r2SCAN gives W substituting for In, with H added, near the a-HfO$_{2}$/a-In$_{3}$GaZn$_{2}$O$_{8}$ interface (3.0 Å into the a-In$_{3}$GaZn$_{2}$O$_{8}$ from interface 1) (remark: one site in one model; the passivant doesn't stay bonded at the defect; not checked against measurements) a binding energy (positive if bound) relative to interstitial H 6.3 Å into the amorphous In3GaZn2O8 (Fermi level at the VBM of amorphous In3GaZn2O8) of -0.20 eV, a binding energy (positive if bound) relative to interstitial H 6.3 Å into the amorphous In3GaZn2O8 (Fermi level at mid-gap of amorphous In3GaZn2O8) of -0.20 eV and a binding energy (positive if bound) relative to interstitial H 6.3 Å into the amorphous In3GaZn2O8 (Fermi level at the CBM of amorphous In3GaZn2O8) of -0.20 eV.